formula & space group & case & functional & result \\
\hline
Ge$_{2}$C$_{3}$ & R3m & - & LDA & density of states within about 0.2 eV of the Fermi energy 0.128 states/eV per atom \\
NiCo$_{3}$ & P$\bar{6}$m2 & - & PBEsol & density of states within about 0.2 eV of the Fermi energy 0.979 states/eV per atom; avg. Fermi velocity v$_{F}$ 2.993 10⁵ m/s; degree of spin polarisation around E$_{F}$ -68.49 %; largest local magnetic moment (spin contribution) 1.622 μB; structural energy difference relative to the P2/m form 5.96 meV/atom \\
In$_{2}$Zr$_{3}$La$_{3}$C$_{2}$ & P$\bar{4}$m2 & - & revTPSS & density of states within about 0.2 eV of the Fermi energy 0.549 states/eV per atom \\
elemental silicon-II & - & - & vdW-DF & density of states within about 0.2 eV of the Fermi energy 0.374 states/eV per atom; avg. Fermi velocity v$_{F}$ 12.16 10⁵ m/s \\
PbGe & P6$_{3}$/mmc & - & PBE & density of states within about 0.2 eV of the Fermi energy 0.505 states/eV per atom; avg. Fermi velocity v$_{F}$ 10.81 10⁵ m/s \\
KLaSn2S6 & P4/mmm & - & PBEsol & density of states within about 0.2 eV of the Fermi energy 0.176 states/eV per atom \\
Na$_{2}$Br$_{3}$ & R$\bar{3}$c & - & PBEsol & density of states within about 0.2 eV of the Fermi energy 0.786 states/eV per atom \\
dichromium boride & I4/mcm & - & PBEsol & density of states within about 0.2 eV of the Fermi energy 0.866 states/eV per atom \\
Pb$_{2}$MnSr & P4/nmm & - & revPBE & density of states within about 0.2 eV of the Fermi energy 0.696 states/eV per atom; largest local magnetic moment (spin contribution) 3.678 μB \\
Cu6GaSn & Pmm2 & - & r²SCAN+D3(BJ) & density of states within about 0.2 eV of the Fermi energy 0.269 states/eV per atom \\
FeB-type titanium monosilicide & - & under biaxial strain of -2.25% in the (001) plane & r2SCAN & density of states within about 0.2 eV of the Fermi energy 0.272 states/eV per atom \\
CuGaOTe & P3m1 & - & SCAN & density of states within about 0.2 eV of the Fermi energy 0.457 states/eV per atom; avg. Fermi velocity v$_{F}$ 4.646 10⁵ m/s \\